Calculated properties

Within DFT-PBEsol, LaTi2PdRh (Fmm2) (remark: doubtful: it relaxed to a cell whose proportions differ from the given one's by over 8%) is found to have a volume of 19.7 Å³/atom.